ordered Hf0.8Zr0.2S1.6Te0.4, neutral Zr_{Hf} defect (5-fold site) in a sheet, relative to the pure elements, supercell of 30 atoms by DFT (PBEsol) => E_f -0.02 eV
W3B (Cmcm, No. 63), neutral Va_{W} defect (11-fold site), B-rich limit, 24-atom supercell by PET-OMAD-S (machine-learned potential) => E_f 3.01 eV
Cd6STe5 (C222), neutral Te vacancy (site 1 of 3), 24-atom cell, from the pure elements by DFT (PBEsol) => E_f 2.44 eV
AgLaCaSe3 (P21/m, No. 11), neutral Va_{Ag} defect, relative to the pure elements, supercell of 24 atoms by optB88-vdW => E_f 0.77 eV